DFT results

glassy Ta0.55Nb0.45O2.5
functional: r2SCAN meta-GGA
remark: a learned potential made the glass
static dielectric constant: 20.3

glassy S0.45As0.4P0.15
functional: r2SCAN meta-GGA
remark: a learned potential made the glass
static dielectric constant: 10.5

amorphous Ge30Sb21S49
functional: r2SCAN meta-GGA
remark: a learned potential made the glass
static dielectric constant: 17.4

glassy Ta0.61Ge0.28Bi0.11O2.25
functional: r2SCAN meta-GGA
remark: a learned potential made the glass
static dielectric constant: 15.3

glassy Si0.59Al0.35Y0.06O1.8
functional: r2SCAN meta-GGA
remark: a learned potential made the glass
static dielectric constant: 5.81

glassy Si0.5Y0.38Al0.12O1.75
functional: r2SCAN meta-GGA
remark: a learned potential made the glass
static dielectric constant: 9.22

glassy Si0.83Na0.17O1.75
functional: r2SCAN meta-GGA
remark: a learned potential made the glass
static dielectric constant: 4.68

glassy Si0.66Ti0.25Sr0.09O1.91
functional: r2SCAN meta-GGA
remark: a learned potential made the glass
static dielectric constant: 6.97